DFT results

Formula; Symmetry; Method; Electronic permittivity; Lowest optical vibration at Γ [cm⁻¹]; Highest vibration at Γ, with the longitudinal shift [cm⁻¹]
AgAsSe2; R-3m; HSE06; 23.45; -71; 223